Task: estimate the DFT (PBEsol) result for Mn2CrIr2CuGa2 in P-4m2 (remark: doubtful).
Answer: atomic volume 13.1 Å^3/atom